Task: estimate the HSE06 on r2SCAN geometries result for GaP (F-43m) with S on 6.25% of the P sites (1.5×10²¹ cm⁻³) (periodic array of neutral dopants, at the undoped r2SCAN lattice, no spin-orbit coupling) (remark: this method missed its lab check).
Answer: calculated change in the band gap (undoped host with as many electrons in jellium) -0.061 eV

Task: estimate the LAK on r2SCAN geometries result for Al-site-doped AlSb (F-43m) with 2.7×10²⁰ Mg atoms per cm³ (1.56% of that sublattice) (periodic dopant array, charge state q = 0, cell fixed to the undoped r2SCAN+rVV10 lattice, no SOC) (remark: the same calculation in HSE06 missed its lab check).
Answer: calculated change in the band gap (undoped host with as many holes in jellium) 0.007 eV, optical effective mass (undoped host with as many holes in jellium) 0.406 m_e and unscreened plasma energy (undoped host with as many holes in jellium) 0.953 eV

Q: What does TASK on r2SCAN geometries give for As-site-doped InAs (F-43m) with 5.6×10²⁰ Sn atoms per cm³ (3.12% of that sublattice) (periodic dopant array, charge state q = 0, cell fixed to the undoped r2SCAN+rVV10 lattice, no SOC) (remark: the same calculation in HSE06 missed its lab check)?
A: The calculated change in the band gap (undoped host with as many holes in jellium) is 0.012 eV, the rise of the absorption edge (undoped host with as many holes in jellium) is 0.376 eV, the optical effective mass (undoped host with as many holes in jellium) is 0.462 m_e and the unscreened plasma energy (undoped host with as many holes in jellium) is 1.29 eV.

Q: What does DFT-r2SCAN give for Zn2SnO4 (P4122) with 6.25% of the O sites occupied by Cl (3.1×10²¹ cm⁻³) (periodic array of neutral dopants, site beside 3 Zn and 1 Sn, at the undoped r2SCAN lattice, no spin-orbit coupling) (remark: the same calculation in HSE06 missed its lab check)?
A: The calculated change in the band gap (undoped host with as many electrons in jellium) is -0.042 eV, the rise of the absorption edge (undoped host with as many electrons in jellium) is 1.892 eV, the optical effective mass (undoped host with as many electrons in jellium) is 0.585 m_e and the unscreened plasma energy (undoped host with as many electrons in jellium) is 2.70 eV.

Q: What does TASK on r2SCAN geometries give for cubic ZnS (F-43m) doped with Br on 3.12% of the S sites (8.0×10²⁰ cm⁻³) (periodically repeated neutral dopants, lattice constants fixed at the undoped r2SCAN values, no SOC) (remark: the same calculation in HSE06 missed its lab check)?
A: The calculated change in the band gap (undoped host with as many electrons in jellium) is -0.052 eV.

Task: estimate the TASK on r2SCAN geometries result for Ga-site-doped GaSb (F-43m) with 5.5×10²⁰ Zn atoms per cm³ (3.12% of that sublattice) (periodic dopant array, charge state q = 0, cell fixed to the undoped r2SCAN+rVV10 lattice, no SOC) (remark: the same calculation in HSE06 missed its lab check).
Answer: calculated change in the band gap (undoped host with as many holes in jellium) 0.001 eV, rise of the absorption edge (undoped host with as many holes in jellium) 0.505 eV, optical effective mass (undoped host with as many holes in jellium) 0.307 m_e and unscreened plasma energy (undoped host with as many holes in jellium) 1.57 eV

Q: What does DFT-r2SCAN give for cubic ZnS (F-43m) doped with I on 3.12% of the S sites (8.0×10²⁰ cm⁻³) (periodically repeated neutral dopants, lattice constants fixed at the undoped r2SCAN values, no SOC) (remark: the same calculation in HSE06 missed its lab check)?
A: The calculated change in the band gap (undoped host with as many electrons in jellium) is -0.018 eV.

Task: estimate the DFT-r2SCAN result for Se-site-doped ZnSe (F-43m) with 6.9×10²⁰ N atoms per cm³ (3.12% of that sublattice) (periodically repeated neutral dopants, lattice constants fixed at the undoped r2SCAN values, no SOC) (remark: the same calculation in HSE06 missed its lab check).
Answer: calculated change in the band gap (undoped host with as many holes in jellium) 0.019 eV, rise of the absorption edge (undoped host with as many holes in jellium) 0.290 eV, optical effective mass (undoped host with as many holes in jellium) 0.698 m_e and unscreened plasma energy (undoped host with as many holes in jellium) 1.16 eV

Task: estimate the TASK on r2SCAN geometries result for anatase TiO2 (I41/amd) containing 4.6×10²⁰ cm⁻³ substitutional Cl on O sites (0.781% site fraction) (neutral dopants in periodic images, cell of undoped host at r2SCAN, Cs, no SOC) (remark: the same calculation in HSE06 missed its lab check; another form is close in energy, and other methods may prefer it).
Answer: calculated change in the band gap (undoped host with as many electrons in jellium) 0.027 eV, optical effective mass (undoped host with as many electrons in jellium) 0.812 m_e and unscreened plasma energy (undoped host with as many electrons in jellium) 0.881 eV